DFT results

- YPd₄Zn₈ (I4/mmm): r²SCAN wavelength (dip in reflectance) 400 nm, reflectance (dip in reflectance) 40 %
- RbOsH₂Br₈ (P1̄): r²SCAN+rVV10 mean field temperature 89 K, Curie Weiss temperature -139 K, magnon bandwidth 20 meV, fastest magnon speed 17 km/s